| Compound | System | Method | Remark | Lasting energy change (of the relaxed slab and whatever left it, at rest, over the untouched slab and the free projectile) [eV] |
|---|---|---|---|---|
| adsorbate-free buckled-dimer Si(100)-p(2×2) surface | one impact of a neutral 35 eV Ar atom, incident along the normal, on a line that passes 1.79 Å from Si at the top and 0.84 Å from Si 1.4 Å below the top, slab at 0 K | RPBE on r2SCAN geometries | not checked against measurements; one trajectory, not a mean | 5.04 |